free-standing (011) slab of polar orthorhombic (Pca21) HfO$_2$ with 8 cation layers, polar axis along c, 4 H$_2$O adsorbed on each surface and 1 H⁺ transferred from the positive to the negative surface per 37 Å² cell
functional: LDA on r2SCAN+rVV10 geometries
remark: not checked against measurements; some molecules are loosely bound and turn easily; sensitive to the arrangement of H
E$_{vac}$(P+ face) − E$_{vac}$(P− face): 1.43 eV

a free-standing (0001) film of 6 cation layers cut from wurtzite (P63mc) AlN, 2×2 cell, with 4 × (OH⁻ added on the positive face and H⁺ added on the negative face) per 33 Å² cell
functional: r2SCAN on r2SCAN+rVV10 geometries
remark: not checked against measurements; unsure, as the film's gap is nearly or fully closed in r2SCAN+rVV10; sensitive to the arrangement of H
E$_{vac}$(P+ face) − E$_{vac}$(P− face): 2.18 eV

a free-standing (001) film of 6 cation layers cut from polar orthorhombic (Pca21) ZrO2, polar axis c, 1×2 cell, with 3 × (OH⁻ added on the positive face and H⁺ added on the negative face) per 53 Å² cell
functional: LDA on r2SCAN+rVV10 geometries
remark: not checked against measurements; sensitive to the arrangement of H
E$_{vac}$(P+ face) − E$_{vac}$(P− face): 0.50 eV

a free-standing (011) film of 4 cation layers cut from polar orthorhombic (Pca21) Hf0.5Zr0.5O2, polar axis c, Hf and Zr in alternate planes, with 1 × (OH⁻ added on the positive face and H⁺ added on the negative face) per 37 Å² cell
functional: r2SCAN on r2SCAN+rVV10 geometries
remark: not checked against measurements; sensitive to the arrangement of H
E$_{vac}$(P+ face) − E$_{vac}$(P− face): 1.14 eV